First-principles data

| Compound | Symmetry | Case | Functional | Density of states within about 0.4 eV of the Fermi level [states/eV per atom] | Spin polarisation near the Fermi level [%] | Net spin moment of the cell [μB] | Largest spin moment on one atom [μB] |
|---|---|---|---|---|---|---|---|
| IrO2 | P42/mnm | Cu substituting for Ir, 1 in 16 | r²SCAN+D3(BJ)-ATM | 0.480 | -4.87 | 2.755 | 0.819 |